Calculated properties

A N-on-O substitution (N_{O}) (4-fold site) in Sr2HfRuO6 [I4/m, tetragonal] (16.7% N) was studied in PBEsol, where its cell parameter a equals 5.627 Å, its lattice parameter c equals 8.067 Å, its average of the 2 shortest interatomic distances from the doping site equals 1.974 Å and its volume change per atom equals 0.751 %.
Within SCAN, the (0001) surface plane of β-trisilicon tetranitride (7.3 Å film) is found to have an E_vac − E_VBM of 6.02 eV.
A neutral Ir vacancy (V_{Ir}) in iridium monosilicide [P2_13, cubic] (32-atom cell, Ir-rich) was studied in LAK (remark: doubtful: it includes the strain energy of another functional's geometry), where its defect formation energy equals 1.22 eV.
BiSbI6 [R3, rhombohedral] was studied in PBE+D3, where its theoretical Eg (direct) equals 2.160 eV.